First-principles data

- monoclinic As1 Ba2 Ga1 Sn1 in P2_1/m: HSE06 with spin–orbit coupling undoped conductivity over relaxation time (300 K) 0.046 ×10¹⁸ per Ω m s, undoped conductivity over relaxation time (600 K) 0.94 ×10¹⁸ per Ω m s, undoped conductivity over relaxation time (900 K) 3.1 ×10¹⁸ per Ω m s
- hexagonal Cd1 Se1 in P6_3mc, T/K = 300: r²SCAN+rVV10 lattice thermal conductivity 5.1 W/(m K), isotopically pure lattice thermal conductivity 5.3 W/(m K), lattice thermal conductivity in 100 nm grains 2.7 W/(m K), lattice thermal diffusivity 3.6 mm²/s, isochoric heat capacity 1.41 MJ/(m³ K), heat capacity weighted anharmonic linewidth percent of frequency 2.6; vs lab value: Cd1 Se1 (wurtzite, P63mc): thermal conductivity 0.09 W/(cm K) (300 K)
- monoclinic La2 Ni1 O6 Zn1 in C2/m: r²SCAN+U static dielectric constant 25.5
- SrBi2O4 in I41: r2SCAN largest Pockels coefficient 7.05 pm/V, largest n3r 68.6 pm/V, largest n3r over the permittivity along the field 4.18 pm/V
- monoclinic Cd1 Se1 Te1 Zn1 in Cc, hole transport: r²SCAN with spin–orbit coupling highest power factor over relaxation time (300 K) 5.7 ×10¹⁰ W/(m K² s), highest power factor over relaxation time (600 K) 18 ×10¹⁰ W/(m K² s), highest power factor over relaxation time (900 K) 34 ×10¹⁰ W/(m K² s)
- SrAg2SnF8 in P2/m: r2SCAN rms displacement at 298 K (Sn, a) 0.124 Å, rms displacement at 298 K (Sn, b) 0.083 Å, rms displacement at 298 K (Sn, c) 0.120 Å, rms displacement at 298 K (F, a) 0.146 Å, rms displacement at 298 K (F, b) 0.130 Å, rms displacement at 298 K (F, c) 0.149 Å
- Cu2ScO4 in I41/a: r²SCAN and PBEsol+U highest polar longitudinal frequency 644 cm-1
- hexagonal Cd2 Dy1 in P6/mmm: r2SCAN superconducting temperature at other mu star without 4f moments (0.10) 2.3 K, superconducting temperature at other mu star without 4f moments (0.16) 1.1 K
- tetragonal Ba2 F2 Ge1 Te2 in P-4m2: r²SCAN+rVV10 and r²SCAN mean longitudinal polar phonon 21 meV
- tetragonal Ba1 Mo4 O16 P2 in I-42m: r²SCAN+U nearest neighbours (P–O) 1.54 Å, nearest neighbours (Mo–O) 1.69 Å, nearest neighbours (Ba–O) 2.89 Å
- orthorhombic Cl4 Cs3 Rb1 in Cmmm: r²SCAN+rVV10 rms displacement along one axis at 298 K (Cs) 0.180 Å, rms displacement along one axis at 298 K (Rb) 0.179 Å, rms displacement along one axis at 298 K (Cl) 0.187 Å
- CsAlF4 in P-62m: r2SCAN (remark: signs depend on the cell's orientation) electrons' part of the Pockels coefficient (r11) -0.23 pm/V